Relaxed structures from a DFT study of Ge on Si's site near the interface of HfO2/SiO2 on Si(001)

They can include metastable forms and reference structures, such as a clean host or a free molecule. Learned potentials proposed many of the starting structures, and made any amorphous part.

A periodic cell (GeH4Hf33O130Si121), relaxed in r2SCAN:
289
Lattice="10.8885 0 0 0 10.8885 0 1.0762 -0.3654 37.9438" pbc="T T T"
O 2.831 2.751 0.144
O 8.291 8.137 0.182
Si 9.456 9.27 0.227
Si 4.026 3.859 0.263
Si 1.998 7.054 0.344
Si 1.579 1.739 0.408
Si 4.086 9.405 0.41
Si 7.507 1.804 0.541
Si 7.191 6.976 0.469
Si 9.173 3.595 0.587
Si 0.232 8.156 1.522
Si 2.814 0.07 1.616
Si 5.667 2.791 1.634
Si 8.483 0.034 1.696
Si 3.024 5.48 1.703
Si 5.62 8.207 1.726
Si 0.087 2.782 1.844
Si 8.298 5.402 1.787
Si 4.256 1.406 2.974
Si 9.767 6.822 2.991
Si 1.505 9.553 2.993
Si 7.017 9.599 3.032
Si 6.907 4.128 3.147
Si 1.544 4.187 3.062
Si 4.322 6.831 3.124
Si 9.76 1.323 3.193
Si 5.614 0.058 4.383
Si 8.324 2.742 4.446
Si 2.912 2.773 4.378
Si 0.197 5.524 4.44
Si 2.891 8.222 4.389
Si 8.386 8.2 4.367
Si 0.237 -0.02 4.495
Si 5.629 5.497 4.532
Si 1.583 1.413 5.796
Si 6.949 1.407 5.795
Si 4.229 4.122 5.811
Si 9.706 4.138 5.784
Si 1.54 6.889 5.794
Si 7.035 6.877 5.809
Si 9.708 9.539 5.804
Si 4.259 9.586 5.771
Si 8.337 0.048 7.124
Si 11.077 2.778 7.143
Si 2.888 5.519 7.144
Si 5.639 8.238 7.146
Si 2.927 0.066 7.181
Si 5.601 2.773 7.169
Si 8.368 5.503 7.185
Si 11.067 8.21 7.187
Si 9.688 1.416 8.493
Si 6.968 4.138 8.523
Si 1.533 4.172 8.507
Si 4.263 6.867 8.506
Si 1.537 9.59 8.532
Si 6.993 9.61 8.517
Si 4.266 1.435 8.573
Si 9.712 6.871 8.575
Si 5.665 0.079 9.906
Si 11.025 0.055 9.87
Si 2.887 2.844 9.893
Si 8.325 2.765 9.877
Si 5.606 5.506 9.884
Si 11.083 5.504 9.913
Si 2.926 8.241 9.885
Si 8.335 8.268 9.911
Si 1.48 1.462 11.173
Si 9.677 4.136 11.222
Si 6.94 6.902 11.229
Si 4.312 9.601 11.246
Si 7.001 1.424 11.322
Si 4.261 4.178 11.308
Si 1.562 6.891 11.259
Si 9.669 9.638 11.322
Si 2.932 0.169 12.455
Si 8.334 5.556 12.529
Si 10.969 2.728 12.588
Si 11.091 8.27 12.604
Si 5.63 2.794 12.67
Si 2.918 5.579 12.676
Si 5.635 8.236 12.683
Si 8.303 0.076 12.788
Si 1.487 4.115 13.824
Si 1.61 9.722 13.806
Si 6.986 4.246 13.943
Si 9.703 6.891 13.912
Si 4.245 1.4 13.989
Si 4.207 6.985 14.135
Si 9.639 1.464 14.179
Si 6.959 9.561 14.184
Si 10.875 5.295 15.133
Si 2.625 2.614 15.183
Si 0.515 0.31 15.255
Si 5.887 5.82 15.301
Si 3.229 8.862 15.27
Si 5.059 10.476 15.289
Si 8.522 3.225 15.39
Si 8.235 7.93 15.438
O 1.561 1.486 15.716
O 9.745 4.256 15.791
O 7.05 6.86 15.79
H 0.775 5.983 16.179
O 3.131 3.4 16.517
O 11.17 10.341 16.632
H 5.344 0.014 16.69
O 5.398 5.175 16.721
O 2.449 8.716 16.736
O 7.645 2.925 16.774
O 8.983 8.165 16.891
Si 1.294 9.495 17.598
O 10.098 6.014 18.038
Si 2.658 3.586 18.056
O 1.101 4.103 18.067
Si 9.818 7.604 18.171
Si 5.21 5.317 18.297
O 11.218 8.405 18.326
Si 7.759 3.074 18.381
O 9.274 3.591 18.636
O 2.066 10.463 18.634
O 3.783 4.629 18.678
Si 10.577 4.613 18.719
O 2.78 2.168 18.804
O 5.451 6.777 18.941
O 6.541 4.3 18.954
O 7.283 1.725 19.112
O 8.899 7.786 19.525
Si 2.113 0.907 19.583
O 11.445 1.312 19.849
O 6.674 9.982 19.846
Si 7.461 0.488 20.234
O 9.099 0.331 20.315
O 10.859 4.825 20.273
Hf 6.024 8.108 20.425
O 2.889 0.617 20.944
Ge 6.558 4.528 20.878
Si 10.39 1.005 21.017
Si 9.089 7.881 21.143
O 8.048 3.836 21.236
O 5.107 3.732 21.348
O 6.536 6.216 21.255
O 3.407 5.734 21.536
O 7.041 1.029 21.675
O 4.452 8.156 21.655
O 10.23 8.792 21.668
O 7.615 8.31 21.773
O 10.179 2.368 21.939
Hf 9.894 4.402 21.898
O 9.225 6.419 21.891
O 1.764 7.834 21.876
O 2.728 3.132 22.225
Si 3.825 4.297 22.171
Si 3.179 7.208 22.18
O 10.995 0.163 22.266
O 4.968 10.631 22.712
Hf 3.266 0.974 22.868
Hf 0.747 9.163 23.04
O 11.395 4.835 23.178
Hf 7.585 6.61 23.261
O 2.588 9.913 23.384
Hf 6.459 0.841 23.557
O 4.934 2.135 23.742
O 6.503 4.945 23.654
O 1.592 1.709 23.804
O 3.812 4.629 23.794
Hf 10.468 1.45 23.942
O 8.918 4.815 23.919
O 3.422 7.216 23.852
O 8.42 1.943 23.987
O 5.929 7.528 23.989
Hf 4.546 9.163 24.011
Hf 1.886 3.722 24.209
O 11.528 7.72 24.518
O 8.774 7.371 24.723
O 10.658 10.504 24.696
Hf 10.46 5.953 24.765
O 6.303 10.047 24.796
Hf 7.543 3.547 24.915
Hf 5.072 5.868 24.897
O 3.757 0.424 25.147
O 10.999 3.055 25.25
O 1.413 5.439 25.514
O 6.609 1.575 25.619
O 5.654 4.023 25.805
O 2.746 2.986 25.932
Hf 2.196 7.296 25.9
O 3.738 8.737 25.901
Hf 4.617 2.201 25.964
O 6.743 6.194 26.248
O 3.8 6.012 26.436
O 8.619 9.669 26.498
O 9.791 5.938 26.616
Hf 8.302 7.515 26.743
Hf 10.526 10.365 26.74
Hf 6.813 10.563 26.712
O 8.022 3.663 26.837
O 1.268 9.039 26.797
Hf 3.039 10.399 26.831
O 1.469 0.718 26.852
O 9.945 1.399 26.981
Hf 0.953 2.656 27.136
O 4.805 0.598 27.407
O 6.491 8.712 27.536
Hf 6.507 4.777 27.77
O 1.955 6.888 28.007
O 9.949 7.865 28.037
O 5.033 3.211 28.056
O 7.362 0.954 28.209
O 10.4 3.852 28.194
Hf 8.881 2.418 28.329
O 2.292 3.729 28.31
Hf 3.296 5.478 28.421
O 7.988 6.07 28.5
Hf 9.922 5.788 28.75
O 5.21 6.203 28.787
O 2.777 9.624 28.813
O 10.629 10.279 28.84
Hf 0.822 8.458 28.936
Hf 5.668 1.641 29.207
O 0.949 1.813 29.332
Hf 5.766 8.181 29.349
O 7.286 3.373 29.357
O 5.438 10.358 29.725
O 3.749 1.405 29.873
O 11.101 6.866 30.086
O 9.299 1.838 30.241
Hf 2.395 2.892 30.183
O 2.984 5.041 30.34
O 7.368 8.1 30.353
Hf 3.585 10.255 30.477
Hf 10.906 0.44 30.55
O 9.53 4.62 30.724
O 4.376 8.336 30.828
O 0.943 9.306 30.849
O 5.845 2.451 31.212
Hf 7.924 3.19 31.343
O 1.957 0.802 31.591
O 1.069 3.658 31.597
Si 10.585 4.454 31.93
Si 7.718 8.341 31.912
O 3.499 3.31 32.067
O 7.086 4.871 32.058
Hf 11.178 7.812 32.103
O 9.892 0.043 32.25
O 2.399 7.153 32.236
O 9.184 7.784 32.164
O 7.481 9.891 32.281
Hf 2.524 5.129 32.422
Si 4.842 2.542 32.499
O 7.816 1.654 32.584
O 11.242 5.762 32.601
O 6.51 7.535 32.745
O 3.24 9.781 32.657
Si 8.417 0.196 32.89
O 4.279 1.066 32.903
O 4.736 5.883 32.922
Hf 4.074 7.89 32.916
Si 2.77 0.419 32.971
O 9.787 3.538 33.042
Si 6.386 5.878 33.075
O 5.447 3.275 33.83
O 11.199 8.674 33.895
O 1.95 0.718 34.302
O 2.447 5.162 34.393
O 8.257 0.031 34.52
O 7.194 5.782 34.492
Si 9.994 3.396 34.699
O 3.429 7.579 34.78
O 11.515 2.832 35.052
O 8.793 2.474 35.227
O 9.265 7.424 35.221
O 3.491 2.497 35.323
O 9.645 4.87 35.262
Si 10.76 8.102 35.33
Si 1.963 1.905 35.42
Si 5.115 2.764 35.357
Si 2.452 6.421 35.406
Si 7.815 1.21 35.533
O 6.203 1.541 35.515
Si 8.493 6.017 35.452
O 11.833 6.951 35.706
O 5.432 3.78 36.601
O 10.804 9.193 36.572
O 1.859 1.24 36.9
O 2.881 5.882 36.886
O 8.164 0.768 37.043
O 7.874 5.972 36.959
H 10.745 3.656 37.206
H 5.811 9.624 37.15
O 4.078 7.91 37.868

A periodic cell (GeH4Hf33O130Si121, charge -1, net moment 1 μB), relaxed in r2SCAN:
289
Lattice="10.8885 0 0 0 10.8885 0 1.0762 -0.3654 37.9438" pbc="T T T"
O 2.831 2.741 0.112
O 8.295 8.12 0.155
Si 4.024 3.851 0.283
Si 9.454 9.261 0.252
Si 1.585 1.731 0.424
Si 2 7.053 0.371
Si 4.086 9.395 0.435
Si 7.194 6.97 0.492
Si 7.503 1.798 0.572
Si 9.167 3.581 0.613
Si 0.231 8.15 1.543
Si 2.812 0.062 1.633
Si 8.479 0.023 1.715
Si 5.662 2.785 1.653
Si 3.022 5.471 1.721
Si 5.623 8.198 1.746
Si 8.296 5.395 1.805
Si 0.091 2.771 1.857
Si 4.252 1.401 2.995
Si 9.764 6.814 3.012
Si 1.504 9.548 3.013
Si 1.543 4.177 3.082
Si 4.322 6.823 3.144
Si 7.018 9.588 3.057
Si 9.762 1.313 3.21
Si 6.901 4.123 3.167
Si 5.614 0.052 4.397
Si 8.323 2.734 4.447
Si 2.91 2.767 4.393
Si 2.89 8.216 4.397
Si 8.388 8.191 4.384
Si 0.238 -0.027 4.51
Si 0.196 5.517 4.455
Si 5.626 5.492 4.547
Si 1.584 1.406 5.812
Si 6.952 1.403 5.805
Si 4.228 4.114 5.826
Si 9.702 4.127 5.794
Si 1.542 6.884 5.805
Si 7.035 6.87 5.825
Si 9.71 9.53 5.82
Si 4.256 9.578 5.783
Si 8.338 0.042 7.126
Si 11.076 2.771 7.146
Si 2.887 5.513 7.149
Si 2.928 0.059 7.186
Si 5.606 2.766 7.17
Si 8.368 5.494 7.188
Si 5.637 8.232 7.151
Si 11.07 8.201 7.191
Si 9.686 1.411 8.497
Si 6.97 4.13 8.528
Si 1.532 4.166 8.511
Si 4.261 6.862 8.511
Si 1.539 9.581 8.537
Si 6.995 9.603 8.52
Si 4.269 1.43 8.573
Si 9.711 6.862 8.577
Si 11.025 0.047 9.863
Si 5.666 0.075 9.9
Si 2.892 2.838 9.883
Si 8.327 2.76 9.876
Si 5.607 5.499 9.88
Si 11.079 5.496 9.91
Si 2.928 8.235 9.882
Si 8.335 8.257 9.903
Si 1.486 1.455 11.16
Si 9.673 4.131 11.224
Si 6.945 6.891 11.227
Si 4.316 9.597 11.239
Si 7.002 1.42 11.32
Si 4.266 4.168 11.304
Si 1.562 6.883 11.253
Si 9.667 9.628 11.313
Si 2.935 0.164 12.438
Si 8.326 5.543 12.532
Si 10.979 2.72 12.564
Si 11.088 8.261 12.595
Si 5.637 2.793 12.669
Si 2.921 5.572 12.66
Si 5.637 8.233 12.662
Si 8.307 0.065 12.771
Si 1.492 4.106 13.81
Si 1.614 9.714 13.79
Si 9.702 6.882 13.91
Si 4.242 1.396 13.977
Si 6.987 4.237 13.968
Si 9.654 1.456 14.145
Si 4.21 6.985 14.108
Si 6.961 9.552 14.17
Si 10.877 5.279 15.118
Si 0.518 0.303 15.231
Si 2.623 2.605 15.174
Si 3.229 8.853 15.248
Si 5.864 5.827 15.305
Si 5.054 10.466 15.266
Si 8.55 3.19 15.377
Si 8.227 7.92 15.428
O 1.561 1.476 15.716
O 9.765 4.234 15.799
O 7.046 6.853 15.791
H 0.776 5.962 16.171
O 3.125 3.388 16.518
O 11.164 10.335 16.618
H 5.341 -0.001 16.67
O 5.298 5.267 16.722
O 2.444 8.705 16.725
O 7.727 2.81 16.759
O 8.96 8.155 16.904
Si 1.283 9.48 17.572
O 10.093 6.004 18.049
Si 2.682 3.587 18.058
O 1.113 4.095 18.103
Si 9.807 7.591 18.164
Si 5.298 5.225 18.327
O 11.202 8.402 18.325
Si 7.717 3.085 18.364
O 2.046 10.441 18.636
O 9.262 3.573 18.675
O 3.82 4.586 18.707
Si 10.56 4.587 18.702
O 2.778 2.153 18.803
O 6.572 4.233 18.779
O 5.503 6.711 19.015
O 7.304 1.696 19.115
O 8.901 7.769 19.55
Si 2.102 0.896 19.555
O 11.439 1.309 19.85
O 6.685 9.953 19.888
Si 7.457 0.486 20.227
O 10.846 4.83 20.272
O 9.094 0.308 20.371
Hf 6.04 8.055 20.421
O 2.869 0.613 20.938
Si 10.39 1.007 21.016
Si 9.107 7.89 21.155
O 8.01 3.835 21.337
O 5.01 3.748 21.35
O 6.543 6.263 21.388
O 3.308 5.752 21.517
Ge 6.508 4.544 21.613
O 7.029 1.029 21.685
O 4.451 8.15 21.678
O 10.242 8.815 21.672
O 7.655 8.328 21.837
Hf 9.883 4.412 21.866
O 1.752 7.869 21.885
O 10.182 2.369 21.951
O 9.256 6.445 21.954
Si 3.693 4.304 22.12
O 2.612 3.138 22.209
Si 3.16 7.228 22.171
O 11.023 0.181 22.275
O 4.951 10.627 22.716
Hf 3.243 0.96 22.842
Hf 0.736 9.18 23.046
O 11.339 4.817 23.215
Hf 7.623 6.721 23.324
O 2.588 9.917 23.401
Hf 6.444 0.828 23.544
O 6.482 4.863 23.468
O 4.915 2.125 23.729
O 1.604 1.695 23.848
O 3.771 4.624 23.754
Hf 10.478 1.448 23.931
O 3.407 7.209 23.853
O 8.434 1.952 24.01
O 8.854 4.895 23.994
O 5.909 7.505 24.03
Hf 4.534 9.156 24.006
Hf 1.856 3.713 24.224
O 11.543 7.732 24.531
O 10.644 10.506 24.706
Hf 10.464 5.978 24.776
O 8.821 7.47 24.757
O 6.304 10.03 24.792
Hf 7.587 3.53 24.944
Hf 5.032 5.831 24.874
O 3.765 0.417 25.164
O 10.988 3.047 25.27
O 1.415 5.445 25.523
O 6.607 1.56 25.616
O 5.67 4.01 25.728
Hf 4.611 2.187 25.937
O 2.749 2.997 25.941
Hf 2.199 7.307 25.899
O 3.736 8.739 25.908
O 6.803 6.133 26.149
O 3.825 6.011 26.415
O 8.617 9.69 26.529
O 9.796 5.946 26.627
Hf 6.801 10.566 26.71
Hf 8.31 7.535 26.765
O 1.269 9.039 26.81
Hf 3.041 10.398 26.846
Hf 10.53 10.372 26.751
O 1.475 0.718 26.857
O 8.03 3.641 26.856
O 9.954 1.4 27.011
Hf 0.952 2.653 27.153
O 4.808 0.604 27.412
O 6.492 8.691 27.521
Hf 6.519 4.783 27.75
O 5.052 3.229 28.021
O 1.986 6.895 28.009
O 9.945 7.871 28.049
O 7.363 0.96 28.209
O 10.4 3.857 28.205
O 2.296 3.726 28.317
Hf 8.89 2.409 28.363
Hf 3.306 5.469 28.43
O 7.975 6.082 28.484
Hf 9.917 5.787 28.762
O 5.223 6.203 28.758
O 2.777 9.634 28.83
O 10.636 10.277 28.85
Hf 0.829 8.455 28.949
Hf 5.673 1.662 29.2
O 0.946 1.813 29.337
Hf 5.768 8.184 29.35
O 7.287 3.38 29.361
O 5.453 10.363 29.717
O 3.756 1.415 29.862
O 11.113 6.852 30.077
Hf 2.393 2.891 30.193
O 9.304 1.838 30.262
O 3.004 5.038 30.338
O 7.366 8.096 30.354
Hf 3.608 10.263 30.486
Hf 10.914 0.431 30.569
O 9.526 4.628 30.725
O 4.381 8.338 30.82
O 0.929 9.299 30.861
O 5.84 2.465 31.209
Hf 7.919 3.194 31.364
O 1.962 0.801 31.586
O 1.066 3.666 31.593
Si 10.579 4.456 31.935
Si 7.718 8.334 31.916
O 3.494 3.307 32.072
O 7.083 4.876 32.062
Hf 11.178 7.811 32.131
O 2.401 7.151 32.234
O 9.184 7.773 32.152
O 9.889 0.044 32.258
O 7.486 9.885 32.28
Hf 2.525 5.128 32.441
Si 4.842 2.544 32.507
O 7.803 1.643 32.576
O 11.24 5.761 32.606
O 3.239 9.778 32.65
O 6.508 7.533 32.747
Si 8.412 0.193 32.904
O 4.285 1.056 32.876
O 4.735 5.882 32.924
Hf 4.072 7.887 32.932
Si 2.772 0.418 32.974
O 9.777 3.536 33.037
Si 6.384 5.876 33.09
O 5.447 3.272 33.833
O 11.184 8.679 33.903
O 1.95 0.716 34.297
O 2.453 5.167 34.396
O 8.248 0.028 34.525
O 7.191 5.781 34.5
Si 9.991 3.391 34.708
O 3.423 7.578 34.777
O 11.516 2.826 35.035
O 8.786 2.464 35.209
O 9.258 7.42 35.211
O 3.488 2.494 35.299
O 9.64 4.868 35.252
Si 10.749 8.104 35.349
Si 1.963 1.899 35.431
Si 5.114 2.762 35.373
Si 2.448 6.421 35.427
O 6.199 1.534 35.505
Si 8.49 6.015 35.472
Si 7.811 1.204 35.554
O 11.824 6.943 35.682
O 5.433 3.778 36.605
O 10.807 9.187 36.582
O 1.864 1.232 36.899
O 2.873 5.888 36.897
O 7.873 5.966 36.969
O 8.164 0.772 37.054
H 10.717 3.629 37.215
H 5.809 9.613 37.169
O 4.082 7.9 37.868

A periodic cell (GeH4Hf33O130Si121, charge -1, net moment 1 μB), relaxed in r2SCAN:
289
Lattice="10.8885 0 0 0 10.8885 0 1.0762 -0.3654 37.9438" pbc="T T T"
O 2.895 2.718 0.155
O 8.36 8.1 0.2
Si 9.5 9.261 0.242
Si 4.072 3.847 0.277
Si 1.629 1.724 0.421
Si 2.044 7.041 0.358
Si 4.15 9.379 0.407
Si 7.237 6.962 0.488
Si 7.551 1.79 0.554
Si 9.228 3.571 0.595
Si 0.288 8.146 1.526
Si 2.874 0.043 1.606
Si 5.722 2.779 1.644
Si 8.533 0.015 1.7
Si 3.073 5.46 1.708
Si 5.68 8.192 1.739
Si 8.354 5.378 1.787
Si 0.145 2.762 1.855
Si 4.323 1.37 2.966
Si 9.836 6.789 2.984
Si 1.58 9.521 2.99
Si 7.087 9.569 3.038
Si 1.612 4.154 3.064
Si 4.391 6.796 3.119
Si 9.832 1.285 3.187
Si 6.978 4.095 3.153
Si 5.685 0.023 4.377
Si 2.983 2.734 4.367
Si 8.403 2.698 4.435
Si 0.268 5.487 4.432
Si 2.965 8.182 4.38
Si 8.459 8.162 4.36
Si 5.699 5.463 4.526
Si 0.311 10.831 4.484
Si 1.664 1.365 5.78
Si 7.039 1.355 5.779
Si 4.308 4.075 5.795
Si 9.792 4.083 5.768
Si 1.625 6.838 5.778
Si 7.115 6.83 5.797
Si 4.343 9.535 5.756
Si 9.793 9.492 5.789
Si 8.423 -0.01 7.112
Si 0.276 2.722 7.128
Si 5.698 2.727 7.131
Si 2.972 5.467 7.133
Si 5.723 8.186 7.134
Si 3.012 0.013 7.152
Si 8.453 5.443 7.155
Si 0.266 8.153 7.157
Si 4.38 1.373 8.515
Si 9.78 1.355 8.476
Si 1.627 4.107 8.49
Si 7.062 4.077 8.493
Si 4.36 6.803 8.494
Si 9.807 6.799 8.531
Si 1.635 9.52 8.493
Si 7.093 9.536 8.505
Si 11.124 -0.032 9.826
Si 3.03 2.781 9.833
Si 5.761 0.022 9.864
Si 8.41 2.705 9.851
Si 5.721 5.443 9.865
Si 11.164 5.438 9.881
Si 3.018 8.178 9.857
Si 8.434 8.161 9.881
Si 1.641 1.368 11.059
Si 9.746 4.087 11.194
Si 1.654 6.814 11.217
Si 7.063 6.802 11.242
Si 4.428 9.534 11.199
Si 7.091 1.354 11.288
Si 4.395 4.099 11.277
Si 9.777 9.519 11.266
Si 3.044 0.086 12.405
Si 11.135 2.649 12.4
Si 8.414 5.448 12.61
Si 3.043 5.516 12.603
Si 5.755 8.184 12.639
Si 11.182 8.16 12.589
Si 8.396 -0.055 12.685
Si 5.758 2.729 12.674
Si 1.599 4.031 13.677
Si 1.755 9.594 13.742
Si 4.352 1.315 13.943
Si 9.874 1.303 13.882
Si 9.814 6.812 13.968
Si 7.099 4.094 14.075
Si 4.332 6.92 14.053
Si 7.083 9.478 14.171
Si 0.627 0.169 15.141
Si 2.676 2.519 15.057
Si 11.027 5.156 15.071
Si 8.839 2.902 15.196
Si 3.362 8.781 15.234
Si 5.175 10.406 15.249
Si 5.926 5.767 15.323
Si 8.326 7.854 15.51
O 1.629 1.38 15.59
O 9.949 4.037 15.66
O 7.147 6.762 15.759
H 0.963 5.758 16.14
O 3.049 3.377 16.38
O 8.387 2.045 16.517
O 11.245 10.236 16.534
H 5.448 -0.049 16.648
O 5.154 5.454 16.713
O 2.571 8.702 16.697
O 8.961 8.118 17.009
O 6.426 3.356 17.371
Si 1.341 9.388 17.534
Si 7.844 2.724 17.901
Si 2.63 3.412 17.948
O 10.122 5.929 17.906
Si 5.427 4.497 17.996
O 1.096 3.988 18.109
Si 9.881 7.497 18.218
O 11.311 8.249 18.21
O 9.163 3.561 18.411
O 2.725 1.915 18.525
O 3.919 4.196 18.579
Si 10.494 4.506 18.61
O 1.958 10.317 18.698
O 7.363 1.723 19.05
O 6.408 5.023 19.142
Si 2.084 0.827 19.52
O 9.216 7.655 19.706
O 0.603 1.41 19.873
O 6.704 10.225 19.946
O 5.577 7.285 20.009
O 10.626 4.764 20.187
O 9.159 0.422 20.324
Si 7.548 0.678 20.264
Ge 6.114 5.624 20.762
O 2.94 0.623 20.86
Si 10.406 1.147 21.022
Hf 5.821 8.854 21.049
Si 9.163 7.919 21.307
O 5.111 4.227 21.371
O 7.781 5.128 21.478
O 7.129 1.243 21.707
O 3.083 5.833 21.697
O 7.569 8.111 21.801
O 9.984 2.495 21.894
Hf 9.707 4.548 21.863
O 9.958 9.152 21.852
O 1.453 7.863 22.064
O 4.092 8.309 22.055
O 2.743 3.184 22.195
Si 3.761 4.429 22.187
O 11.073 0.372 22.28
O 9.564 6.669 22.316
Si 2.883 7.27 22.395
O 5.111 10.501 22.578
Hf 3.163 1.019 22.795
O 11.266 4.816 23.148
Hf 11.47 9.319 23.149
Hf 7.51 6.461 23.25
O 2.485 10.016 23.364
Hf 6.464 0.871 23.535
O 4.844 2.069 23.64
O 1.587 1.81 23.793
Hf 10.41 1.585 23.937
O 3.757 4.654 23.856
O 6.402 4.904 23.901
O 8.835 4.794 23.99
O 5.801 7.493 23.988
O 8.379 1.965 24.051
O 3.189 7.241 24.062
Hf 4.407 9.187 24.073
Hf 1.81 3.823 24.196
O 10.578 -0.239 24.724
Hf 10.363 6.084 24.668
O 11.38 7.885 24.656
O 8.583 7.38 24.753
O 6.247 10.091 24.805
Hf 7.483 3.564 25.047
Hf 4.99 5.903 25.011
O 3.742 0.347 25.092
O 10.954 3.069 25.278
O 1.292 5.515 25.456
O 6.522 1.634 25.564
Hf 4.488 2.219 25.757
O 2.669 3.043 25.94
O 5.545 3.998 26.027
Hf 2.092 7.333 25.984
O 3.676 8.774 26.008
O 6.616 6.274 26.38
O 3.684 6.024 26.515
O 8.575 9.744 26.5
O 9.725 6.013 26.577
Hf 6.804 -0.253 26.697
Hf 8.238 7.551 26.743
Hf 10.488 10.421 26.779
O 1.424 0.772 26.853
O 7.949 3.741 26.949
O 1.238 9.125 26.866
Hf 2.999 10.467 26.889
O 9.89 1.443 27.058
Hf 0.895 2.711 27.162
O 4.635 0.904 27.397
O 6.425 8.846 27.55
Hf 6.448 4.895 27.922
O 9.932 7.937 28.014
O 1.882 6.905 28.075
O 7.229 1.096 28.184
O 10.34 3.905 28.206
O 2.179 3.811 28.338
Hf 8.829 2.478 28.386
O 4.843 3.662 28.537
Hf 3.321 5.492 28.494
O 7.986 6.145 28.563
Hf 9.917 5.859 28.714
O 5.169 6.399 28.863
O 2.748 9.698 28.857
O 10.584 10.332 28.875
Hf 11.677 8.505 28.963
Hf 5.556 1.837 29.213
O 0.904 1.862 29.372
O 7.251 3.431 29.428
Hf 5.725 8.341 29.38
O 5.361 10.483 29.702
O 3.685 1.487 29.936
O 11.013 6.936 30.117
Hf 2.343 2.977 30.197
O 9.244 1.857 30.288
O 2.86 5.129 30.396
O 7.343 8.215 30.366
Hf 3.539 10.344 30.524
Hf 10.87 0.484 30.582
O 9.504 4.63 30.764
O 4.368 8.459 30.899
O 0.915 9.352 30.879
O 5.832 2.457 31.265
Hf 7.897 3.222 31.397
O 1.907 0.835 31.638
O 1.041 3.672 31.667
Si 7.683 8.404 31.932
Si 10.556 4.482 31.966
O 3.494 3.385 32.073
O 7.051 4.909 32.093
Hf 11.138 7.851 32.114
O 9.145 7.846 32.202
O 9.864 0.069 32.286
O 2.368 7.203 32.272
O 7.435 9.948 32.329
Si 4.807 2.583 32.524
Hf 2.487 5.175 32.457
O 11.21 5.802 32.622
O 7.806 1.703 32.665
O 3.19 9.826 32.724
O 6.484 7.58 32.758
Si 8.396 0.234 32.931
O 4.22 1.119 32.936
Hf 4.037 7.943 32.947
Si 2.717 0.459 33.014
O 4.71 5.935 32.962
O 9.765 3.573 33.094
Si 6.359 5.93 33.098
O 5.427 3.301 33.858
O 11.189 8.695 33.922
O 1.907 0.76 34.348
O 2.418 5.188 34.431
O 7.178 5.833 34.515
O 8.26 0.049 34.561
Si 9.981 3.428 34.743
O 3.405 7.615 34.824
O 11.505 2.873 35.104
O 8.791 2.499 35.289
O 9.63 4.901 35.304
O 9.254 7.457 35.254
O 3.483 2.529 35.361
Si 5.111 2.783 35.379
Si 2.437 6.447 35.438
Si 10.755 8.125 35.352
O 6.198 1.558 35.542
Si 1.953 1.944 35.461
Si 8.479 6.051 35.473
Si 7.812 1.228 35.566
O 11.819 6.973 35.753
O 5.451 3.798 36.619
O 10.812 9.22 36.592
O 1.874 1.257 36.933
O 2.881 5.883 36.905
O 7.866 5.992 36.983
O 8.162 0.763 37.07
H 5.878 9.585 37.142
H 10.803 3.642 37.221
O 4.148 7.874 37.877
